Simulation summary

At the r²SCAN + SOC level, KNaWF6 (space group P-31c) (remark: may be wrong, to judge by measurements) shows a magnetic polarization J (spin only) of 0.15 T.